ScAlN2 (P3m1), (11-20) surface, 10.0 Å film by HSE -> ionization potential (IP) 4.94 eV
Ta2Si (I4/mcm), (101) surface, 7.8 Å film by GGA-PBE -> computed Eg 0.00 eV [experimental value: bulk Ta2Si (I4/mcm): band gap = 0 eV (metallic, no gap)]
ZrS2, neutral missing Zr atom in a sheet, 36 atoms per supercell by GGA-PBEsol -> computed maximum bandgap in the neighbourhood of the Fermi energy 1.290 eV, computed gap between the highest occupied and lowest unoccupied levels 1.290 eV
trigonal ordered In0.5Ga0.5Sb (P3m1, trigonal) by PET-OMAD-S (machine-learned potential) -> lowest zone-centre optic mode frequency (negative when imaginary) 33.99 1/cm
WC-type MoN (P-6m2, hexagonal) by DFT-LDA -> DOS near EF (about ±0.2 eV) 0.556 states/eV per atom, average electron speed at the Fermi level 6.168 10⁵ m/s
rhombohedral CaHfNP(11-20) slab (R3m, rhombohedral), film thickness 3.5 Å by GGA-PBE -> ionization potential (IP) 4.58 eV
Cr3Si (Pm-3n) by r²SCAN -> DOS near EF (about ±0.4 eV) 0.654 states/eV per atom
monoclinic ordered Ge1.5Si1.5N4 (Cc, monoclinic), vanadium replacing Ge (site 2 of 3), sublattice concentration 1/6 by GGA-PBEsol -> total spin moment ms of the cell 1 μ_B, maximum site-projected spin moment 0.707 μ_B
high-temperature LaBO3 by HSE -> computed direct band gap 6.436 eV
Al6Te2SSe3, As replacing Se (site 2 of 2) in a sheet, sublattice concentration 1/9 by GGA-PBEsol -> substitutional energy 1.84 eV
TiWSi4 (F222), (110) surface, 8.1 Å film by PET-OMat-S (machine-learned potential) -> surface energy per unit area 2.35 J m-2
monoclinic HfTaSe4 (P2/m, monoclinic) by optB88-vdW -> DOS near EF (about ±0.2 eV) 0.363 states/eV per atom
tetragonal NbRh(110) slab (P4/mmm, tetragonal), film thickness 4.0 Å by r²SCAN -> surface energy per unit area 2.53 J m-2
rhombohedral GeSb2Se2Te2(10-11) slab (R-3m, rhombohedral), film thickness 10.6 Å by r²SCAN -> mean nearest-neighbour distance 2.711 Å, slab thickness between the outermost nuclei 11.41 Å, minimum distance between any two atoms 2.497 Å
tetragonal LiSbO2 (P4mm, tetragonal) by rev-vdW-DF2 -> ΔHf -1.66 eV/atom
ordered Hf0.5Ti0.5Te1.5Se0.5, sheet by GGA-PBE -> DOS near EF (about ±0.4 eV) 0.350 states/eV per atom, mixing enthalpy ΔH_mix with respect to HfTiSe4 and HfTiTe4 in the same 2D structure 3.502 meV per atom
orthorhombic Ta2O5 (Pbam, orthorhombic), neutral missing O atom (site 2 of 3), 28-atom cell, O-rich growth conditions by AM05 (remark: doubtful: it includes the strain energy of another functional's geometry) -> formation energy E_f 6.43 eV
CsRbPtCl3Br3 (R3m) by GGA-PBE -> orientationally averaged electronic relative permittivity εr,∞ 3.255
trigonal PtSSe (P3m1, trigonal), N replacing S (site 4 of 4), 25% N doping by rev-vdW-DF2 -> DOS near EF (about ±0.4 eV) 0.267 states/eV per atom
MoS2, neutral missing Mo atom in a sheet, 36 atoms per supercell by LAK -> electron affinity (EA) 5.63 eV
SnGe4SiN8 (C2/m) by r²SCAN -> lattice constant a 10.13 Å, b-axis lattice constant 5.836 Å, unit cell dimension c 5.893 Å
MgCu2-type SrAl2 by BLYP -> DOS near EF (about ±0.4 eV) 0.501 states/eV per atom
trigonal MgCdZnTe3(11-20) slab (P3m1, trigonal), film thickness 4.5 Å by WC -> ionization potential (IP) 5.69 eV
orthorhombic NiSi(010) slab (Pmmn, orthorhombic), film thickness 13.1 Å by r²SCAN -> DOS near EF (about ±0.2 eV) 0.302 states/eV per atom